DFT-r2SCAN run on Ca₂PdAuAs₂ (P6̄m2, hexagonal), (0001) face, a half layer of Ca termination above PdAs and, on the other side, a half layer of Ca termination above AuAs finished: mean surface energy γ = 1.02 J m⁻², mean tensile surface stress averaged over in-plane directions = -0.7 N/m
DFT-r2SCAN run on Ni₃Ir₂ (R3̄m, rhombohedral), (101̄1) face, Ni termination above Ni and Ir and, on the other side, Ni termination above Ir finished: mean surface energy γ = 2.61 J m⁻², mean tensile surface stress averaged over in-plane directions = 2.0 N/m